First-principles data

* hexagonal Ta4SnC2Se (P-6m2, #187), -1.5% uniaxial strain along [1-100]: PET-MAD-S 1.6 (machine-learned potential) volume 15.1 Å³ per atom